Compound; System; Method; Minimum N-W distance [Å]; Bader charge of the N solute [e]; Increase in normal expansion over the pure, solute-free grain boundary [Å]
nitrogen at the symmetric [-111] tilt boundary Σ7 (321) of bcc tungsten; interstitial site, solute coverage 5.32 atoms/nm²; r2SCAN meta-GGA; 2.05; -1.48; 0.13